First-principles data

α-cristobalite SiO2(101) with 4.9 single silanols per nm², band of the Si-O stretch of O bonded to La and Si (the lower in wavenumber of 2 such; one mode per cell) at the reacting site after the step La-O-H* + Hf(NMe2)4 → La-O-Hf(NMe2)3* + HNMe2 (earlier: LaCp3 binds at O-H and loses Cp as CpH, then H2O replaces the grafted group's Cp with OH, releasing CpH (twice)), 1.6 nm² cell / DFT (PBEsol) (remark: not checked against measurements; another conformer than in r2SCAN+rVV10; other bonds also changed, which the equation doesn't show; the product may have lower forms) / infrared intensity per cell for polarization perpendicular to the surface 2.1 km/mol